compound & space group & system & functional & VBM depth below vacuum [eV] \\
\hline
trigonal Ba$_3$MgNb$_2$O$_9$ (01$\bar{1}$2) & No. 164 & - & r²SCAN & 5.6 \\
trigonal YGaTeO$_6$ (10$\bar{1}$2) & No. 163 & - & r²SCAN & 6.8 \\
trigonal MgGeTeO$_6$ (0001) & No. 149 & - & r²SCAN & 7.0 \\
monoclinic In$_5$As$_3$Se$_3$ (0 1 0) & No. 8 & - & r²SCAN & 5.8 \\
rhombohedral PtBrCl (10$\bar{1}$1) & No. 166 & - & r2SCAN+rVV10 & 6.2 \\
orthorhombic Rb$_2$CuTaS$_4$ (0 0 1) & No. 70 & - & r2SCAN+rVV10 & 4.5 \\
cubic Cu$_5$FeO$_8$ (1 0 0) & No. 216 & - & r2SCAN+U+rVV10 & 6.3 \\
spinel CdFe2O4 & Fd-3m & (311) surface & r2SCAN+U+rVV10 & 5.3 \\